When Co3Al3Si4 (Im-3m, no. 229) is calculated with r2SCAN-L, the DOS within ~0.4 eV of E_F is 0.294 states/eV per atom. We ran DFT (LDA) on tin replacing bismuth in Ti2Bi (I4/mmm, no. 139) (1/10 substitution) and found that its DOS within ~0.4 eV of E_F is 1.323 states/eV per atom. We ran DFT-r2SCAN on scandium replacing yttrium (next to 2 B and 4 Se) in Y5BSe4 (I4/m, no. 87) (1/15 substitution) and found that its DOS within ~0.4 eV of E_F is 0.330 states/eV per atom. When Ti3GaN2 (P63/mmc, no. 194) is calculated with DFT (LDA), the DOS within ~0.4 eV of E_F is 0.490 states/eV per atom.